First-principles data

Crystal  Symmetry  System  Method  Remark  Result
dissociative electron ionisation of an isolated Ga(O)H molecule giving neutral GaH, O⁺ and 2 outgoing electrons  -  -  CCSD(T)//ωB97X-D3(BJ)  not checked against measurements  thermochemical threshold energy at 0 K 17.91 eV
amorphous indium zinc oxide with an atomic In:Zn ratio of 1:3  -  Zn atom (bonded to 4 O at 1.98 to 2.15 Å), defect-free quenched configuration #1  r²SCAN  such values missed their lab check; a learned potential made the glass  quadrupole coupling C_Q of ⁶⁷Zn 16.9 MHz; field-gradient asymmetry η 0.23
gas-phase oxidative addition Rh(MeCp) + HI → RhH(MeCp)I  -  -  r²SCAN-D4//ωB97X-D3(BJ)  the same calculation in ωB97M-V missed its lab check on transition metals' reaction enthalpies  reaction enthalpy at 298 K -279.3 kJ/mol
rutile TiO2 with 1 Be for Ti and 1 interstitial Be in 8 formula units  -  lowest arrangement found, stress-free, space group P1, the ideal rutile cell's axes a ≤ b  LDA  not checked against measurements; the rutile cell is partly reconstructed; undoped rutile TiO2 comes out much too soft; includes local shifts around the defects  mean polar displacement of Ti along a 0.017 Å; mean polar displacement of Ti along b 0.015 Å; mean polar displacement of Ti along c 0.000 Å
gaseous ZnMe(OSiMe3)  -  name: methyl(trimethylsiloxo)zinc  binary-encounter-Bethe (BEB) theory on Hartree-Fock orbitals with an ωB97M-V threshold  not checked against measurements  total electron-impact ionization cross section at 10 eV 0.108 Å²; total electron-impact ionization cross section at 12 eV 0.724 Å²; total electron-impact ionization cross section at 15 eV 2.20 Å²; total electron-impact ionization cross section at 20 eV 6.54 Å²; total electron-impact ionization cross section at 30 eV 12.6 Å²; total electron-impact ionization cross section at 50 eV 17.8 Å²
Ag  Fm-3m  jump of one solute Al atom into a neighboring Ag vacancy, 2.9 Å jump with fractional vector 0, 0.5, 0.5  r²SCAN + a wind-force scattering model  this method missed its lab check  electron-wind coefficient K, the wind's effective charge times the resistivity (negative if pushed along the electron flow) (current along the jump) -279 μΩ cm
amorphous SiO₂ with 4.1 OH/nm²  -  (1-ethyl-1,4-cyclohexadiene)(ethylbenzene)ruthenium adsorbed on a full inhibitor layer of (dimethylamino)trimethylsilane (bound by SiMe3(NMe2) + H* → SiC3H9* + C2H7N; 2.8 per nm²), surface cell area 1.45 nm²  optB88-vdW//r²SCAN+rVV10  not checked against measurements; crowded by its periodic images; one patch of a glass that a learned potential made; the slab has a lower form  molecular adsorption energy (negative if bound) -0.91 eV
cubic Cu  Fm3̄m  Si_Cu-O_i pair, pair at 1.65 Å in a cell of 108 lattice sites, no bridging host atoms, 3 Cu in the first shell of O  r²SCAN  not checked against measurements  binding energy (positive if they attract) 0.468 eV
aqueous-phase Ge–Ge cleavage reaction of Ge(GeH₃)(OH)₂-GeH₃ (a cluster model for Ge) with H₃PO₄  -  3 extra explicit H2O, [etchant] = 1 M, associative pathway  ωB97M-V/C-PCM//B3LYP-D4  this method missed its lab check  Gibbs energy of the reactant complex relative to the separated reactants (25 °C) 14.5 kJ/mol; Gibbs energy of the first transition state relative to the separated reactants (Ge-O forms and H transfer, 25 °C) 125.0 kJ/mol; Gibbs energy of the first intermediate relative to the separated reactants (adduct, 25 °C) 93.2 kJ/mol; Gibbs energy of the second transition state relative to the separated reactants (Ge-Ge breaks, 25 °C) 143.9 kJ/mol; Gibbs energy of the second intermediate relative to the separated reactants (with the bond broken and a new group on the center, 25 °C) 128.8 kJ/mol; Gibbs energy of the product complex relative to the separated reactants (25 °C) 4.8 kJ/mol
(110)-oriented Mo with a (2×1) superstructure of O in threefold hollows (one O per two surface Mo atoms)  -  butanethiol adsorbed, surface cell area 1.12 nm²  r²SCAN+rVV10  not checked against measurements  molecular adsorption energy (negative if bound) -1.45 eV
h-BN  P63/mmc  interstitial H next to interstitial H, at the measured lattice, charge +1, spin 1/2, about Cs symmetry, nucleus: H with 1 N at 1.03 Å, part of the defect, 3.1 Å from the atom with the most spin  r²SCAN on HSE06 geometries  this charge is never the stable one  isotropic ¹H hyperfine coupling a 22.6 MHz; axial ¹H hyperfine coupling b (A∥ = a + 2b) 1.81 MHz; net spin on the atom (in its Voronoi cell) 0.012 electrons
acetylacetone (enol) adsorbed on bare monoclinic HfO2(001)  -  adsorbed without dissociation, 0.95/nm²  HSE06-D3//r²SCAN+rVV10  the surface is metastable, as it has a lower form; at best metastable, as a reacted form is lower in r2SCAN+rVV10; a bond of the surface opens  adsorption energy (negative if bound) -2.95 eV